DFT results

With PBE, we obtain for CrNb3S6 in P6322 a volume of 17.6 Å³/atom.
With PBE, we obtain for Ni2HfGa in Fm-3m a bulk modulus of 159 GPa.
With PBE, we obtain for Ca4YSbAs2 in I4/mcm a net magnetic moment of 0.00 μB/atom.
With HSE06, we obtain for KPtBi in #198 a calculated band gap of 0.00 eV.
With HSE06, we obtain for Li2CrO3 in #71 a formation energy of -2.03 eV/atom.
With r2SCAN+rVV10, we obtain for CsWTc2As3 in #11 a formation energy of -0.36 eV/atom.
With HSE06, we obtain for CuMn(TeO3)2 in #14 a calculated band gap of 1.73 eV.
Calculations on KBaBi2O6 in #225 with r2SCAN yield a volume of 15.6 Å³/atom.
With r2SCAN, we obtain for TlMo2F7 in #139 a net magnetic moment of 0.00 μB/atom.
Calculations on Sr2BN2(N3) in #10 with a fit to the RPA's screening (on r2SCAN's bands) yield an inverse range of the screening of 1.30 Å⁻¹.
Calculations on AgGaI4 in #112 with r2SCAN yield a net magnetic moment of 0.00 μB/atom.
With r2SCAN, we obtain for LuMnGa in #38 a net magnetic moment of 0.00 μB/atom.